| Crystal | Space group | Method | Volume per atom [A^3/atom] |
|---|---|---|---|
| Na5CuOTe2 | P4mm | DFT (r2SCAN) | 28 |
| Mo$_{3}$Be | No. 223 | DFT-PBE | 14 |